Simulation summary

| Crystal | Symmetry | System | Theory | Remark | Result | expt. |
|---|---|---|---|---|---|---|
| barium strontium zirconium oxide (BaSrZr<sub>2</sub>O<sub>6</sub>) | P4/mmm | [100]–[001] shear strain: +2.25% | PBE0@PBE | - | calculated band gap 5.75 eV | - |
| scandium yttrium aluminum oxide (Sc<sub>2</sub>YAlO<sub>6</sub>) | R3 | - | PBE | - | calculated band gap 4.46 eV | - |
| B<sub>4</sub>NP<sub>3</sub> | Pmm2 | - | r2SCAN | - | mean electron effective mass 0.38 m_e | - |
| zinc germanide (Zn<sub>5</sub>Ge) | R32 | +0.75% (0001) biaxial strain | PET-OMat-S (machine-learned potential) | doubtful: it relaxed to a cell whose proportions differ from the given one's by over 8% | volume 16.6 Å³/atom | - |
| Mo<sub>3</sub>WSe<sub>5</sub>Te<sub>3</sub> | P3m1 | under 2 GPa pressure | rev-vdW-DF2 | - | change in volume -4.013 % | - |
| Mo2Se3Te | Pmn21 | - | PBE+D3(BJ) | - | volume 20.9 Å³/atom | - |
| Ge<sub>7</sub>C | P3m1 | - | SCAN | - | density of states within about 0.2 eV of the Fermi level 0.064 states/eV per atom | - |
| tungsten molybdenum telluride (WMoTe<sub>4</sub>) | P-6m2 | - | rev-vdW-DF2 | - | lowest optical phonon at the zone centre (negative if imaginary) 23.71 cm⁻¹ | - |
| Ta2SiGe | Pmmm | at 6 GPa | PBE+SOC | - | density of states within about 0.2 eV of the Fermi level 0.426 states/eV per atom; mean Fermi velocity 7.619 10⁵ m/s | - |
| CdS | P63mc | - | PBEsol | - | mean electron effective mass 0.11 m_e | CdS (wurtzite, P63mc): electron mass = 0.204 m_e (300 K) |
| Ca2RuO4 | Cmce | +2% biaxial strain in the (001) plane, other dimensions held | PBEsol | doubtful | energy relative to the unstrained cell 9.651 meV/atom; mean in-plane stress, positive in tension 6.471 GPa | - |
| Nb<sub>2</sub>SiN | P4/mmm | [110]–[001] shear strain: +0.75% | PBEsol | - | density of states within about 0.2 eV of the Fermi level 0.605 states/eV per atom; mean Fermi velocity 5.526 10⁵ m/s; energy relative to the unstrained cell 0.154 meV/atom; shear stress 0.488 GPa | - |
| Hf<sub>3</sub>CN<sub>2</sub> | P-3m1 | uniaxial strain ∥ [0001]: -2% | optB88-vdW | - | density of states within about 0.2 eV of the Fermi level 0.257 states/eV per atom | - |
| thulium nickel arsenide (TmNiAs) | F-43m | - | WC | doubtful: the run may have ended in a false, metastable or unconverged electronic or spin state | density of states within about 0.2 eV of the Fermi level 4.645 states/eV per atom; mean Fermi velocity 0.437 10⁵ m/s; spin polarisation near the Fermi level -93.19 %; largest spin moment on one atom 1.554 μB | - |
| vanadium platinum telluride (VPtTe<sub>4</sub>) | P2/m | +1.5% (100) biaxial strain | LDA | - | net magnetic moment 0.27 μB/atom | - |
| cesium silver chromium chloride (Cs<sub>2</sub>AgCrCl<sub>6</sub>) | P-3m1 | uniaxial strain ∥ [11-20]: -2% | HSE06 | - | net magnetic moment 0.30 μB/atom | - |
| hafnium zirconium titanium oxide (HfZr<sub>2</sub>TiO<sub>8</sub>) | C222 | -1% (001) biaxial strain | PBEsol | - | longest distance from Ti to its first shell of neighbours 2.006 Å; strain normal to the (001) plane 1.230 % | - |
| vanadium tungsten niobium carbide (V<sub>2</sub>WNb<sub>2</sub>C<sub>5</sub>) | R-3m | +2% (0001) biaxial strain | PBEsol | - | volume 10.2 Å³/atom | - |
| lithium tantalum niobium selenide (Li<sub>2</sub>TaNbSe<sub>6</sub>) | R3 | - | PBEsol | - | density 5.907 g/cm³; mean distance to the nearest neighbour 2.484 Å; lattice constant a 6.537 Å; lattice constant c 34.71 Å; mean distance from the Se site to its 4 nearest neighbours 2.621 Å | - |
| NaSbSSe | R3m | - | PET-OMAD-S+D3(BJ) (machine-learned potential) | - | formation energy -0.71 eV/atom | - |
| rutile VO2 | P42/mnm | - | revPBE | - | density of states within about 0.2 eV of the Fermi level 0.507 states/eV per atom; spin polarisation near the Fermi level 98.53 %; largest spin moment on one atom 0.954 μB | - |
| SnSiO<sub>4</sub> | C2 | +3% (010) biaxial strain | LDA | doubtful | hole mass (harmonic mean over directions) 5.834 m_e | - |
| Sr3CrN3 | P63/m | +3% uniaxial strain along [0001] | PBE | - | volume 20.1 Å³/atom | - |
| yttrium lutetium tantalum oxide (YLuTa<sub>2</sub>O<sub>8</sub>) | C2 | -1.2% (001) biaxial strain | r2SCAN | - | calculated band gap 4.52 eV | - |
| Mg3NCl3 | Pm-3m | - | PET-OMat-S (machine-learned potential) | - | bulk modulus 69 GPa | - |
| PtZrS<sub>2</sub>Se<sub>2</sub> | - | nanosheet, in-plane ε<sub>xx</sub> = ε<sub>yy</sub> = +3.2% | PBEsol | doubtful | ionization energy 6.05 eV | - |
| Ru2CoIrSi8 | R3m | at 6 GPa | PET-MAD-S 1.6 (machine-learned potential) | - | volume 14.0 Å³/atom | - |
| Ti6IrCu | Pm-3 | - | revTPSS | - | density of states within about 0.2 eV of the Fermi level 1.328 states/eV per atom | - |
| barium lead tin selenide (BaPbSn<sub>2</sub>Se<sub>6</sub>) | P4/mmm | - | PBEsol | - | lattice constant a 5.211 Å; lattice constant c 10.60 Å; density 6.095 g/cm³; mean distance to the nearest neighbour 2.824 Å | - |
| Th<sub>2</sub>PO<sub>2</sub>I | P4mm | - | PBEsol | - | hole mass (harmonic mean over directions) 0.340 m_e; shear modulus (Hill average) 42.88 GPa; Young's modulus (Hill average) 99.81 GPa; elastic constant C11 169.3 GPa; elastic constant C12 11.87 GPa | - |
| tetragonal TbCo4P2 | P4_2/mnm, tetragonal | - | PBE | - | formation energy -0.75 eV/atom | - |
| tungsten molybdenum oxide (WMoO<sub>6</sub>) | P4mm | - | LDA | doubtful: it includes the strain energy of another functional's geometry | formation energy -2.39 eV/atom | - |